Computed values

GGA-PBEsol predicts that the (11-20) surface of RbCrVCl6 in P312 (9.3 Å film) has a valence band maximum below the vacuum level of 4.88 eV. HISS predicts that a (11-20)-oriented surface of hexagonal Ba1 Ce1 N2 in No. 194 (thickness t = 9.1 Å) has a valence band maximum below the vacuum level of 2.20 eV. r²SCAN gives a two-dimensional crystal of trigonal Mn1 O6 Pd2 in No. 162 (number of layers: 1) a valence band maximum below the vacuum level of 8.14 eV. mTASK gives Te at the Cl position in a sheet of scandium oxychloride (ScOCl) (1 out of 8) (remark: doubtful) a valence band maximum below the vacuum level of 6.61 eV. r2SCAN+D3(BJ) predicts that a sheet of InGaSe2 in P3m1 (1 layer) (remark: doubtful) has a valence band maximum below the vacuum level of 6.06 eV. r²SCAN predicts that a (001)-oriented surface of orthorhombic silver sulfide (Ag2S) in No. 19 (thickness t = 10.6 Å) has a valence band maximum below the vacuum level of 5.54 eV. HSE12s predicts that a (010)-oriented surface of monoclinic ordered Sc0.5Ga0.5N in No. 12 (thickness t = 6.2 Å) (remark: doubtful: the cells may differ in a second way, such as a distortion that only some of them made, so their differences needn't come from the stated change) has a valence band maximum below the vacuum level of 4.68 eV. GGA-PBEsol gives a (10-10)-oriented surface of hexagonal Ga1 O3 Sc1 in No. 194 (thickness t = 8.6 Å) a valence band maximum below the vacuum level of 5.28 eV.